Calculations on the reaction in which aqueous F⁻ cleaves the Si-H bond of SiH(OH)2-H (3 additional explicit water molecules, 1 M etchant, associative mechanism) with PBE0-D3(BJ)/SMD//B3LYP-D4 (remark: this method missed its lab check; the change with temperature is unreliable) yield a log10 of the Eyring rate constant per bond (s⁻¹) at 80 °C and 1 M etchant of 1.0. Calculations on the etch step (*N)2(*NH)Si(NH2) + HF(g) + H2O(g) → (*N)(*NH)SiF(NH2) + *NH + H2O(g) (HF breaking the Si-N back bond (to *N), with H2O as the proton's relay) on β-Si3N4(0001) with 6.0 NH2 and 6.0 NH per nm² (1.50 nm² cell) with ωB97M-V//r2SCAN+rVV10 with a CCSD(T) cluster correction (remark: r2SCAN+rVV10 missed its lab check on barriers) yield a reaction barrier with respect to the adsorbed reactant of 2.39 eV, a transition-state energy relative to the separated reactants of 1.11 eV and an Ea,rev (from the adsorbed products) of 0.92 eV. With ωB97X-D3(BJ), we obtain for gaseous Mo(vtms)(CO)5⁻ (doublet, in loosely held pieces, anion of: pentacarbonyl(vinyltrimethylsilane)molybdenum) a smallest Mo–C separation of 1.938 Å. Calculations on an O atom (neighbours Ga at 1.83 Å (which has 4 O), Zn at 1.98 Å (4 O), Zn at 2.02 Å (4 O), Zn at 2.27 Å (4 O); 2.4 Å from the defect) at interstitial H (charge -1; as H on metal; nearest metals Zn at 1.7 Å, Zn at 1.8 Å, Zn at 1.9 Å, Zn at 2.4 Å and Ga at 3.1 Å) in amorphous In-Ga-Zn oxide (In:Ga:Zn = 1:3:6) with r2SCAN ΔSCF (remark: not checked against measurements; a learned potential made the glass; usually not the lowest form at this charge; includes a lasting rearrangement of the glass; without the cell's charged background, about 0.2 eV higher per unit of positive charge) yield an O 1s binding energy relative to the average for oxygen in the defect-free film of -0.14 eV. With rev-vdW-DF2//r2SCAN+rVV10, we obtain for the etch step (*O)2SiF2 + CF3(g) → (*O)SiF2• + *OCF3 (CF3• breaking the Si-O back bond, from the O side; once the site has reacted with 1 HF) on α-cristobalite SiO2(101) with 4.9 F per nm² (1.63 nm² cell) (remark: not checked against measurements; other bonds change too) a product energy relative to the separated reactants of -0.02 eV. Calculations on the reaction MoF5(g) + 13/2 Si2Cl6(g) → MoSi2(s) + 39/4 SiCl4(g) + 5/4 SiF4(g) with CCSD(T) with measured sublimation enthalpies and rev-vdW-DF2's formation energy of the solid yield a ΔHr at 298 K of -10.62 eV. With B3LYP-D4/C-PCM, we obtain for the second intermediate that forms as the OH⁻ ion splits the Si–N bond of an aqueous SiF3-NHSi(NH2)3 cluster used to model Si3N4 (3 further explicit waters, etchant at 1 mol/L, associative path; at this point: adduct) an internuclear distance of the scissile Si–N bond to the leaving group of 2.002 Å, a length of the new Si-O bond of 1.622 Å and an angle subtended at the central atom by the added group and the leaving group of 92 °. With r²SCAN, we obtain for Pca21-phase ZrO2 in which Ce fills adjacent cation planes normal to a in turn, on 12.5% of the cation sites (zero stress, Zr28Ce4O64 supercell, single domain, axis 1 ∥ long axis, axis 3 ∥ P (fluorite reference)) (remark: not checked against measurements) a C11 of 329 GPa, a C22 of 367 GPa, a C33 of 355 GPa, a C23 of 123 GPa, a C13 of 102 GPa and a C12 of 135 GPa.